Within r²SCAN+U, CoVO3(PO4) in P21 (element: Li) is found to have an average lithium insertion voltage of 5.48 V and a gravimetric capacity when filled with Li of 103 mAh/g.